Relaxed structures from a DFT study of N on P's site next to O on P's site in GaP (F-43m)

They can include metastable forms, forms that only their symmetry keeps from distorting, and reference structures, such as a clean host or a free molecule. Many lattices were held, and may come from another functional. Learned potentials proposed many of the starting structures, and made any amorphous part.

A supercell with the defect (108 Ga, 1 N, 1 O and 106 P atoms, net moment 1 μB), relaxed in HSE06:
216
Lattice="0 0 16.3558 0 16.3559 0 -16.3559 0 0" pbc="T T T"
Ga -5.442 0.004 0.003
Ga -2.675 2.733 0.048
Ga -10.925 5.444 0.017
Ga -5.432 5.452 0.02
Ga 0.001 5.45 0.005
Ga -8.196 8.164 0.023
Ga -2.721 8.171 0.012
Ga -10.916 10.881 0.013
Ga -5.456 10.896 0.008
Ga 0.001 10.891 0.011
Ga -13.633 13.606 0.005
Ga -8.177 13.621 0.003
Ga -2.724 13.63 0.005
Ga -13.646 8.118 0.056
P -14.955 1.339 1.339
P -9.528 1.351 1.351
P -4.075 1.372 1.372
P -12.285 4.06 1.373
P -6.814 4.091 1.369
P -1.274 4.086 1.44
P -15.008 6.729 1.449
P -9.582 6.807 1.397
P -4.047 6.798 1.4
P -12.289 9.515 1.385
P -6.815 9.524 1.374
P -1.355 9.527 1.377
P -14.989 12.237 1.388
P -9.541 12.249 1.366
P -4.087 12.262 1.368
P -12.254 14.968 1.351
P -6.809 14.991 1.363
P -1.354 14.997 1.367
Ga -2.675 0.048 2.733
Ga -10.894 2.707 2.707
Ga -5.442 2.735 2.735
Ga -8.188 5.448 2.734
Ga -5.439 8.165 2.737
Ga -8.196 10.875 2.738
Ga -2.724 10.897 2.731
Ga -16.352 13.623 2.729
Ga -10.902 13.611 2.73
Ga -5.441 13.637 2.733
Ga -13.611 16.329 2.707
Ga -8.172 16.351 2.728
Ga -16.14 2.774 2.774
Ga -13.746 5.228 2.826
Ga -2.655 5.453 2.793
Ga -11.01 8.111 2.781
Ga -0.013 8.161 2.762
Ga -13.643 10.854 2.777
O -14.715 3.747 3.749
P -12.285 1.373 4.061
P -6.814 1.37 4.091
P -1.273 1.441 4.086
P -9.56 4.088 4.088
P -4.075 4.099 4.099
P -6.819 6.812 4.093
P -9.587 9.498 4.092
P -4.087 9.54 4.099
P -12.276 12.254 4.096
P -6.824 12.264 4.09
P -1.363 12.265 4.091
P -14.991 14.993 4.084
P -9.554 14.999 4.087
P -4.061 15.02 4.086
P -12.44 6.724 4.163
P -1.289 6.805 4.19
P -15.001 9.475 4.164
Ga -13.745 2.826 5.229
Ga -10.925 0.017 5.444
Ga 0.001 0.004 5.449
Ga -8.188 2.734 5.448
Ga -10.939 5.449 5.447
Ga -5.432 0.021 5.452
Ga -2.656 2.793 5.453
Ga -5.449 5.458 5.458
Ga -8.193 8.168 5.454
Ga -2.714 8.182 5.464
Ga -10.948 10.86 5.457
Ga -5.456 10.903 5.456
Ga -0.009 10.895 5.455
Ga -13.638 13.626 5.451
Ga -8.192 13.628 5.452
Ga -2.725 13.631 5.452
Ga -16.09 5.693 5.695
Ga -13.82 8.015 5.658
P -15.008 1.449 6.729
P -12.439 4.164 6.723
P -9.582 1.397 6.806
P -4.047 1.4 6.798
P -6.819 4.093 6.812
P -1.29 4.189 6.806
P -9.566 6.81 6.81
P -4.089 6.821 6.821
P -12.329 9.484 6.82
P -6.828 9.539 6.813
P -1.308 9.492 6.83
P -9.569 12.25 6.807
P -14.996 12.262 6.815
P -4.073 12.252 6.818
P -12.279 15.004 6.804
P -6.817 15.005 6.808
P -1.361 14.998 6.811
N -14.985 6.915 6.915
Ga -13.82 5.658 8.014
Ga -13.646 0.056 8.117
Ga -11.01 2.781 8.111
Ga -16.188 8.062 8.062
Ga -8.196 0.023 8.164
Ga -2.721 0.012 8.171
Ga -5.439 2.737 8.165
Ga -0.013 2.762 8.161
Ga -8.193 5.454 8.168
Ga -2.715 5.465 8.182
Ga -10.917 8.183 8.183
Ga -5.46 8.178 8.178
Ga -13.629 10.901 8.183
Ga -8.188 10.906 8.175
Ga -2.693 10.875 8.18
Ga -16.353 13.634 8.171
Ga -10.914 13.636 8.168
Ga -5.448 13.63 8.173
P -12.29 1.386 9.514
P -6.815 1.374 9.524
P -1.355 1.377 9.527
P -9.588 4.092 9.498
P -4.087 4.099 9.539
P -15.002 4.165 9.474
P -12.329 6.82 9.483
P -6.828 6.813 9.539
P -1.308 6.83 9.493
P -14.99 9.515 9.514
P -9.547 9.542 9.541
P -4.087 9.538 9.538
P -12.268 12.271 9.536
P -6.817 12.268 9.536
P -1.359 12.269 9.538
P -14.991 15.024 9.507
P -9.545 15.001 9.528
P -4.087 15.001 9.533
Ga -10.916 0.014 10.881
Ga -5.456 0.007 10.896
Ga 0.001 0.011 10.891
Ga -8.196 2.737 10.875
Ga -2.724 2.731 10.897
Ga -13.643 2.778 10.854
Ga -10.948 5.457 10.86
Ga -5.456 5.456 10.903
Ga -0.009 5.455 10.896
Ga -13.629 8.183 10.9
Ga -8.188 8.175 10.906
Ga -2.694 8.18 10.875
Ga -10.909 10.905 10.905
Ga -5.452 10.903 10.903
Ga -0.002 10.884 10.884
Ga -13.638 13.641 10.884
Ga -8.182 13.634 10.898
Ga -2.726 13.634 10.901
P -14.99 1.389 12.237
P -9.541 1.366 12.249
P -9.569 6.807 12.249
P -4.087 1.368 12.262
P -12.276 4.096 12.254
P -6.824 4.089 12.264
P -1.364 4.091 12.264
P -14.996 6.815 12.262
P -4.073 6.818 12.252
P -12.268 9.536 12.271
P -6.817 9.536 12.268
P -1.359 9.538 12.269
P -14.991 12.253 12.252
P -9.541 12.265 12.265
P -4.088 12.267 12.267
P -12.269 14.995 12.251
P -6.814 14.994 12.261
P -1.357 14.999 12.262
Ga -13.633 0.006 13.606
Ga -8.177 0.003 13.621
Ga -2.724 0.005 13.63
Ga -16.352 2.729 13.623
Ga -10.903 2.73 13.611
Ga -5.441 2.732 13.637
Ga -13.638 5.451 13.626
Ga -8.192 5.452 13.628
Ga -2.725 5.452 13.631
Ga -16.353 8.171 13.634
Ga -10.914 8.169 13.636
Ga -5.448 8.173 13.63
Ga -13.638 10.884 13.64
Ga -8.182 10.898 13.634
Ga -2.726 10.901 13.634
Ga -10.91 13.626 13.625
Ga -5.452 13.63 13.63
Ga 0.002 13.62 13.62
P -12.254 1.351 14.968
P -6.809 1.363 14.991
P -1.354 1.367 14.996
P -14.991 4.085 14.993
P -9.554 4.088 14.999
P -4.061 4.085 15.02
P -12.279 6.804 15.004
P -6.817 6.808 15.005
P -1.361 6.811 14.998
P -14.991 9.508 15.024
P -9.545 9.528 15.001
P -4.087 9.533 15.001
P -12.269 12.251 14.994
P -6.814 12.261 14.994
P -1.357 12.262 14.999
P -14.986 14.985 14.985
P -9.535 14.985 14.985
P -4.085 14.993 14.993
Ga -13.611 2.707 16.329
Ga -16.353 16.348 16.348
Ga -10.898 16.346 16.346
Ga -8.172 2.728 16.351
